Task: estimate the HSE06 result for PuKRb<sub>2</sub>Cl<sub>6</sub> (P2<sub>1</sub>/c).
Answer: calculated smallest direct band-gap energy E<sub>g</sub>,dir 3.76 eV

Q: What does r2SCAN+U+rVV10 give for MnTl<sub>6</sub>Br<sub>8</sub> (Fm-3m)?
A: The ΔH<sub>f</sub> is -1.0 eV atom⁻¹.